{"compound": "Zr₂PdN (zirconium palladium nitride)", "space_group": "Cmcm, no. 63", "method": "GGA-PBEsol", "volume [Å³ per atom]": 15.1}
{"compound": "thallium bismuth selenide", "space_group": "R3̄m, no. 166", "method": "r2SCAN+rVV10", "lowest optical phonon frequency [cm^-1]": 44, "top of the phonon spectrum at Γ with the LO–TO correction applied [cm^-1]": 160, "vibrational frequency of thallium moving in phase with its own copies [cm^-1]": 45}
{"compound": "rhombohedral double perovskite Ba₂BiO₆Sb", "method": "HSE", "calculated min. direct gap [eV]": 4.03, "calculated E_gap with SO coupling [eV]": 2.63, "crystallographic density Dx [g/cc]": 7.46, "E_compound − E_competing phases [meV atom⁻¹]": -10}
{"compound": "K2NbVO6", "space_group": "Pm", "method": "r²SCAN", "volume [Å³ per atom]": 12.5}
{"compound": "NaGaS₂ (sodium gallium sulfide)", "space_group": "I4/mcm, no. 140", "method": "r2SCAN+rVV10", "crystallographic density Dx [g/cc]": 3.31, "cohesive energy of the solid [eV atom⁻¹]": 3.68}
{"compound": "AcB₆ (actinium boride)", "space_group": "Pm3̄m, no. 221", "method": "r2SCAN, for the best-conducting or the mean polarisation", "Epl of the lowest plasmon mode (best-conducting or average polarization) [eV]": 1.99}
{"compound": "Au₂Zn₂Sb (gold zinc antimonide)", "space_group": "I4/mmm, no. 139", "method": "GGA-PBEsol", "crystallographic density Dx [g/cc]": 11.73, "total DOS at the Fermi energy [per eV per atom]": 0.35}
{"compound": "CaCoRuAs₂ (calcium cobalt ruthenium arsenide)", "space_group": "I4̄m2, no. 119", "method": "GGA-PBEsol", "resistivity ρ at 300 K [micro-ohm cm]": 48.0}
{"compound": "BH₄PaY₂", "space_group": "R3m, no. 160", "method": "r²SCAN", "volume [Å³ per atom]": 13.7}
{"compound": "Lu₃InO₆ (lutetium indium oxide)", "space_group": "R3̄, no. 148", "method": "r²SCAN", "CBM effective mass [m_e]": 0.41}
{"compound": "YCo3B2", "space_group": "P6/mmm", "system": "no spin", "method": "r²SCAN", "E_f [eV atom⁻¹]": -0.39}
{"compound": "Ti₃As (titanium arsenide)", "space_group": "Pm3̄n, no. 223", "method": "GGA-PBEsol", "magnetic moment per atom [μ_B/atom]": 0.00}